At1 Fr1(110) surface [Pm-3m, #221], 16.5 Å film by DFT (r2SCAN) => ionization potential 4.9 eV
Li4OBr2 [I4/mmm], (100) surface, 9.7 Å film by HSE12s => ionization potential 6.8 eV
H1 Rb1 S1(100) surface [Cmcm, #63], 12.2 Å film by r2SCAN+D4 => ionization potential 4.5 eV
Fr2Se3 [Cmc21], (110) surface, 19.5 Å film by r2SCAN+D3(BJ) => ionization potential 3.8 eV
Ag1 Na2 O4 P1(100) surface [I-42m, #121], 12.1 Å film by DFT (r2SCAN) => ionization potential 4.9 eV
Ca1 F6 Ti1(001) surface [Fm-3m, #225], 16.5 Å film by hybrid DFT (HSE06) => ionization potential 11.0 eV
BiSeBr [P3m1], sheet, 4 layers by TPSS (remark: doubtful) => ionization potential 5.3 eV
Cu2CdGeSTe3 [Cm], (010) surface, 12.7 Å film by r2SCAN+D3(BJ) => ionization potential 5.1 eV
F1 Ge1 Sr1, film, in (11-20) orientation,, about 8 Å thick (on the ordered crystal's own axes), with Si for the outermost Ge by hybrid DFT (HSE06) (remark: doubtful) => ionization potential 3.5 eV
Au2 Bi2 In1 Sb1(11-20) surface [R3m, #160], 4.7 Å film by hybrid DFT (HSE06) => ionization potential 4.2 eV
H1 I1 O1 Sr1(11-20) surface [P6_3mc, #186], 10.5 Å film by DFT (r2SCAN) => ionization potential 6.0 eV
HC2N3 [Cmc21], (110) surface, 11.6 Å film by DFT (LDA) => ionization potential 7.0 eV
KP [P212121], (100) surface, 9.0 Å film by DFT (r2SCAN) => ionization potential 2.5 eV
ordered Mg0.4Cd0.6S0.6Se0.4(11-20) surface [R3m, #160], 4.1 Å film by DFT (r2SCAN) => ionization potential 6.3 eV
Al5As3Sb2 [Imm2], (010) surface, 10.4 Å film by DFT (r2SCAN) => ionization potential 5.3 eV
ordered In0.2Ga0.8P0.2As0.8(100) surface [Imm2, #44], 8.1 Å film by DFT (r2SCAN) => ionization potential 5.1 eV